First-principles data

Ba3In2I8 in C2/m / r²SCAN+rVV10 / formation energy: -1.49 eV/atom
C22H14O in P-1 / r²SCAN+rVV10 / distance to the convex hull: 179 meV/atom / crystal binding energy relative to isolated atoms: 5.56 eV/atom / mass density: 1.37 g cm⁻³
PdRh5 in Cmmm / r2SCAN meta-GGA / bare intraband plasma frequency ħω_p: 7.36 eV / minimum unscreened plasma energy over polarizations: 6.78 eV / lowest plasmon excitation energy: 8.81 eV / localised surface plasmon Q factor (−ε_1/ε_2) for 633 nm light: 1.2 / percentage of solar radiation absorbed by an opaque slab: 16 % / daylight transmission at 10 nm thickness: 11 %
C6H14CuN2O5 in C2/c / r²SCAN+rVV10 / formation energy: -0.55 eV/atom